According to r2SCAN, HfTa2Nb2W12Os2 in C2/m has a net magnetization of 0.00 Bohr magnetons per atom.
At the r2SCAN+rVV10 level, HgCdBe3Se5 in Cc shows a cell volume per atom of 21.0 Å^3/atom.
According to r2SCAN, NdCuO3 in Pnma has a cell volume per atom of 12.2 Å^3/atom.
According to r2SCAN, B33 ZrNi has a v_F (rms) of 4.25 10⁵ m/s, a plasma frequency for light polarized along a of 4.18 eV, a b-axis plasma energy ħω_p of 3.53 eV and an ω_p (E ∥ c) of 3.30 eV.
According to r2SCAN, vacancy-ordered double perovskite Cs2TiI6 has a shear modulus G of 5 GPa and a Young's modulus of 14 GPa.
According to LDA, LuWN3 in C2/c has a shear modulus G of 48 GPa and a Young's modulus of 119 GPa.
At the r2SCAN+D4 level, YZnC6 in P6/mmm shows a cell volume per atom of 11.4 Å^3/atom.
At the r2SCAN level, Cu3Ga4Al7O18 in C2/m shows a density of 4.90 g/cc, a ΔE vs. competing phases of 44 meV atom⁻¹ and an E_coh of 5.59 eV per atom.
According to HSE06, CoGa5O9 in C2/m has a calculated energy gap of 4.12 eV.
According to r2SCAN, Cu3PS4 in Pmn2_1 has an electronic part of the relative permittivity at the r²SCAN level of 8.65.
According to r2SCAN, Co4Si3P in R3 has a cell volume per atom of 10.5 Å^3/atom.
According to r2SCAN, Mn7Ge4 in Cm has a net magnetization of 0.00 Bohr magnetons per atom.